First-principles data

[PET-OMat-S (machine-learned potential)] RbTaBr3 [P63/mmc]: elastic constant C44 = 7.91 GPa, Poisson's ratio (Hill) = 0.298
[MACE-MPA-0 (machine-learned potential)] Ca2Ir3Sn [R-3m]: bulk modulus = 131 GPa
[rVV10] C6H12CuN2O8 [P-1]: ΔE_f = -0.62 eV/atom
[PET-OMat-S (machine-learned potential)] VCrP8 [C2]: bulk modulus = 111 GPa
[GGA-PBEsol] Pd3Ir [P63/mmc]: volume = 14.5 Å³/atom
[r²SCANh] In2PbMnCl6 [R-3]: magnetization M = 0.50 Bohr magnetons per atom
[GGA-PBEsol] Zr2Ti2W3N7 [R3m], using the Zr2Ti2Cr3N7 cell parameters: average nearest-neighbor distance = 2.106 Å, mean distance d_avg of the 6 nearest atoms from the W site = 2.118 Å
[r²SCAN] Nb2Ti2BiSb [I4mm]: volume = 20.7 Å³/atom